Calculated properties

| formula | symmetry | system | method | remark | result |
|---|---|---|---|---|---|
| Y3Al4Ge2 | #157 | - | DFT-r2SCAN | - | lattice constant a 7.096 angstrom; cell parameter along the c axis 4.181 angstrom |
| brownmillerite C2A | - | As incorporated on the O sublattice (AsO) (site 1 of 3), As doping level: 10% | DFT-HSE06 | - | lattice constant a 15.74 angstrom; b-axis length 5.232 angstrom; cell parameter along the c axis 5.244 angstrom; average bond length at the dopant site (2 nearest neighbors) 2.525 angstrom; ΔV_atom/V_atom 6.335 % |
| Pt4Ni2GeSi2 | #6 | - | DFT-r2SCAN | - | lattice constant a 6.332 angstrom; b-axis length 3.565 angstrom; cell parameter along the c axis 6.346 angstrom |
| GeSiN2O | Pc | C substituting for N (site 1 of 4), 1 in 16 | DFT-HSE06 | - | lattice constant a 5.113 angstrom; b-axis length 8.179 angstrom; cell parameter along the c axis 5.668 angstrom; average bond length at the dopant site (3 nearest neighbors) 1.843 angstrom; ΔV_atom/V_atom 0.959 % |
| strontium orthogermanate | #14 | - | DFT-HSE06 | - | lattice constant a 5.863 angstrom; b-axis length 7.219 angstrom; cell parameter along the c axis 11.11 angstrom; conventional unit cell angle β 116.9 ° |
| Nb5V3C3N5 | P3m1 | O substituting for C (next to 6 V), 16.7% O | DFT-r2SCAN | - | lattice constant a 2.917 angstrom; cell parameter along the c axis 22.27 angstrom; average bond length at the dopant site (6 nearest neighbors) 2.161 angstrom; ΔV_atom/V_atom -0.102 % |
| MgSc3Ru2 | #123 | - | DFT-r2SCAN | - | lattice constant a 3.239 angstrom; cell parameter along the c axis 10.80 angstrom |
| ScAgF4 | #14 | - | DFT-PBEsol | - | lattice constant a 5.987 angstrom; b-axis length 5.169 angstrom; cell parameter along the c axis 5.731 angstrom; mass per unit volume 4.385 g/cc; nearest-neighbor distance averaged over all atoms 2.046 angstrom; conventional unit cell angle β 102.3 ° |
| Mn2Ga5 | #127 | Ni incorporated on the Mn sublattice (NiMn), 1 out of 12 | DFT-r2SCAN | - | lattice constant a 8.788 angstrom; cell parameter along the c axis 2.696 angstrom; average bond length at the dopant site (12 nearest neighbors) 2.657 angstrom; ΔV_atom/V_atom -0.070 % |
| Sr12Cd8GeP15 | #8 | - | DFT-r2SCAN | - | lattice constant a 13.91 angstrom; b-axis length 8.687 angstrom; cell parameter along the c axis 16.15 angstrom |
| BaZrNb2O8 | #164 | - | DFT-r2SCAN | - | lattice constant a 5.902 angstrom; cell parameter along the c axis 7.245 angstrom; mass per unit volume 4.121 g/cc; nearest-neighbor distance averaged over all atoms 1.936 angstrom; closest atom–atom distance 1.775 angstrom |
| L12 Pd3Sn | - | Zr incorporated on the Pd sublattice (ZrPd), 1 out of 24 | DFT-r2SCAN | - | lattice constant a 4.029 angstrom; average bond length at the dopant site (12 nearest neighbors) 2.874 angstrom; ΔV_atom/V_atom 1.526 % |
| GaAl2P3 | #156 | B incorporated on the Ga sublattice (BGa) (site 2 of 2), 1 out of 8 | DFT-r2SCAN | - | lattice constant a 3.833 angstrom; cell parameter along the c axis 18.94 angstrom; average bond length at the dopant site (4 nearest neighbors) 2.103 angstrom; ΔV_atom/V_atom -1.936 % |
| LaRuCo2 | #160 | - | DFT-r2SCAN | - | lattice constant a 4.185 angstrom; cell parameter along the c axis 15.25 angstrom; mass per unit volume 7.710 g/cc; nearest-neighbor distance averaged over all atoms 2.535 angstrom; closest atom–atom distance 2.432 angstrom |
| Ca2Ni2Ga3 | C2/m | - | DFT-r2SCAN | - | lattice constant a 10.38 angstrom; b-axis length 3.970 angstrom; cell parameter along the c axis 7.124 angstrom; mass per unit volume 5.295 g/cc; nearest-neighbor distance averaged over all atoms 2.545 angstrom; conventional unit cell angle β 119.7 ° |
| hcp Al | P63/mmc | - | DFT-r2SCAN | - | lattice constant a 2.819 angstrom; cell parameter along the c axis 4.636 angstrom |
| Na2YbCdSb2 | Pmc21 | Ag substituting for Cd, 1 in 4 | DFT-PBEsol | - | lattice constant a 4.561 angstrom; b-axis length 9.085 angstrom; cell parameter along the c axis 7.638 angstrom; average bond length at the dopant site (4 nearest neighbors) 2.840 angstrom; ΔV_atom/V_atom -1.350 % |
| 2H-carborundum | #186 | Br incorporated on the C sublattice (BrC), 1 out of 36 | DFT-r2SCAN | - | lattice constant a 3.094 angstrom; cell parameter along the c axis 5.095 angstrom; average bond length at the dopant site (4 nearest neighbors) 2.445 angstrom; ΔV_atom/V_atom 2.175 % |
| Pb3Sn2S2Se3 | #160 | - | DFT-r2SCAN | - | lattice constant a 4.267 angstrom; cell parameter along the c axis 52.26 angstrom |
| monoclinic gallium sesquisulfide | - | I incorporated on the S sublattice (IS) (site 2 of 3), 1 out of 18 | DFT-r2SCAN | - | lattice constant a 11.39 angstrom; b-axis length 6.526 angstrom; cell parameter along the c axis 7.132 angstrom; average bond length at the dopant site (2 nearest neighbors) 2.687 angstrom; ΔV_atom/V_atom 4.245 % |
| HfZrCoAs | - | (100)-oriented film, ≈10-Å-thick layer, indices in the ordered crystal's lattice basis | DFT-PBEsol | - | lattice constant a 3.650 angstrom; b-axis length 7.465 angstrom; nearest-neighbor distance averaged over all atoms 2.511 angstrom; vertical distance between the top and bottom atoms 8.633 angstrom |
| NbRhNi4 | F-43m | Cr substituting for Nb, 1 in 4 | DFT-r2SCAN | - | lattice constant a 6.597 angstrom; average bond length at the dopant site (16 nearest neighbors) 2.765 angstrom; ΔV_atom/V_atom -0.038 % |
| Zn6Se5Te | #8 | - | DFT-r2SCAN | - | lattice constant a 15.06 angstrom; b-axis length 4.056 angstrom; cell parameter along the c axis 9.670 angstrom |
| TaNb2VN4 | Pmm2 | - | DFT-r2SCAN | - | lattice constant a 2.911 angstrom; b-axis length 5.655 angstrom; cell parameter along the c axis 5.017 angstrom |
| SrYAl4 | #216 | - | DFT-r2SCAN | - | lattice constant a 8.037 angstrom |
| copper germanium sulphide | #44 | F incorporated on the S sublattice (FS) (next to 2 Cu and 2 Ge), 1 out of 15 | DFT-r2SCAN | - | lattice constant a 3.798 angstrom; b-axis length 11.12 angstrom; cell parameter along the c axis 5.246 angstrom; average bond length at the dopant site (4 nearest neighbors) 2.663 angstrom; ΔV_atom/V_atom 0.853 % |
| In7AlAs8 | #119 | Zn incorporated on the In sublattice (ZnIn) (site 2 of 2), 1 out of 14 | DFT-r2SCAN | - | lattice constant a 8.512 angstrom; cell parameter along the c axis 12.05 angstrom; average bond length at the dopant site (4 nearest neighbors) 2.457 angstrom; ΔV_atom/V_atom -1.569 % |
| VFe6Ga | #123 | Al incorporated on the Ga sublattice (Al_Ga), 1 out of 4 | DFT-r2SCAN | doubtful | lattice constant a 4.052 angstrom; cell parameter along the c axis 5.902 angstrom; average bond length at the dopant site (8 nearest neighbors) 2.527 angstrom; ΔV_atom/V_atom -0.122 % |
| tantalum disilicide | #153 | Sc incorporated on the Ta sublattice (ScTa), 1 out of 9 | DFT-r2SCAN | - | lattice constant a 4.790 angstrom; cell parameter along the c axis 6.595 angstrom; average bond length at the dopant site (10 nearest neighbors) 2.723 angstrom; ΔV_atom/V_atom 1.047 % |
| Ga6N3P2As | #21 | Si incorporated on the P sublattice (SiP), 1 out of 4 | DFT-r2SCAN | - | lattice constant a 5.082 angstrom; b-axis length 14.76 angstrom; cell parameter along the c axis 5.031 angstrom; average bond length at the dopant site (4 nearest neighbors) 2.350 angstrom; ΔV_atom/V_atom 0.886 % |
| Pt3Zn2 | - | (0001)-oriented film, t_film ≈ 11 Å, surface ∥ parent {111}_cubic | DFT-PBEsol | - | lattice constant a 2.802 angstrom; nearest-neighbor distance averaged over all atoms 2.582 angstrom; vertical distance between the top and bottom atoms 8.158 angstrom |
| La4Si3 | #220 | Ca incorporated on the La sublattice (CaLa), Ca doping level: 3.12% | DFT-r2SCAN | - | lattice constant a 9.339 angstrom; average bond length at the dopant site (9 nearest neighbors) 3.383 angstrom; ΔV_atom/V_atom -0.242 % |